DFT results

According to PBE0-D3(BJ)//ωB97X-D3(BJ), the gas-phase dissociation NiCl2(thf) → NiCl2 + THF (thf: tetrahydrofuran) (remark: not checked against measurements) has a BDE at 0 K of 1.00 eV.
According to PBE0-D3(BJ)//ωB97X-D3(BJ), the gas-phase dissociation GeMe3(NEt2) → GeMe3 + NEt2 (remark: not checked against measurements) has a BDE at 0 K of 3.02 eV.
According to ωB97M-V//ωB97X-D3(BJ), the gas-phase dissociation Mo(OAc)2 → Mo(OAc) + OAc (remark: not checked against measurements) has a BDE at 0 K of 5.53 eV.
According to ωB97M-V//ωB97X-D3(BJ), the dissociation of POBr into PBr and O in the gas phase (remark: not checked against measurements) has a BDE at 0 K of 6.53 eV.
According to B2GP-PLYP-D3(BJ)//ωB97X-D3(BJ), the dissociation of RuOI2 into RuI2 and O in the gas phase (remark: not checked against measurements; a ground state's spin is unsure) has a BDE at 0 K of 5.03 eV.
According to B2GP-PLYP-D3(BJ)//ωB97X-D3(BJ), gas-phase RhH(CO)3 fragmentation yielding RhH(CO)2 and CO (remark: not checked against measurements) has a BDE at 0 K of 1.58 eV.
According to PBE0-D3(BJ)//ωB97X-D3(BJ), the gas-phase dissociation RuO2H2 → Ru(O)H2 + O (remark: not checked against measurements) has a BDE at 0 K of 5.13 eV.
At the PBE0-D3(BJ)//ωB97X-D3(BJ) level, the dissociation of SiHBr2I into SiHBrI and Br in the gas phase (remark: not checked against measurements) shows a BDE at 0 K of 3.74 eV.
At the B2GP-PLYP-D3(BJ)//ωB97X-D3(BJ) level, the dissociation of MnO2F into MnOF and O in the gas phase (remark: not checked against measurements; a ground state's spin is unsure; spin-contaminated) shows a BDE at 0 K of 3.98 eV.
At the B2GP-PLYP-D3(BJ)//ωB97X-D3(BJ) level, the gas-phase dissociation Et2O → CH3CH2OCH2 + CH3 (parent molecule: diethyl ether) (remark: not checked against measurements) shows a BDE at 0 K of 3.57 eV.
According to CCSD(T)//ωB97X-D3(BJ), the gas-phase dissociation SiMe2Br2 → SiMe2Br + Br (remark: not checked against measurements) has a BDE at 0 K of 4.13 eV.
At the B2GP-PLYP-D3(BJ)//ωB97X-D3(BJ) level, gas-phase SO(OH)2 fragmentation yielding SO(OH) and OH (parent molecule: sulfurous acid) (remark: not checked against measurements) shows a BDE at 0 K of 3.02 eV.
At the PBE0-D3(BJ)//ωB97X-D3(BJ) level, the dissociation of C5F12 into CF3CF2CF2CF2CF2 and F in the gas phase (parent molecule: perfluoropentane) (remark: not checked against measurements) shows a BDE at 0 K of 5.11 eV.
According to ωB97M-V//ωB97X-D3(BJ), the gas-phase dissociation AlPhCl2 → AlCl2 + Ph (remark: not checked against measurements) has a BDE at 0 K of 4.12 eV.
According to CCSD(T)//ωB97X-D3(BJ), vapor-phase Be(OH) splitting into one beryllium atom and OH (remark: not checked against measurements) has a BDE at 0 K of 4.49 eV.
According to ωB97M-V//ωB97X-D3(BJ), CHF=CF → C2F2 + H (gas phase) (parent molecule: 1,2-difluorovinyl radical) (remark: not checked against measurements) has a BDE at 0 K of 2.67 eV.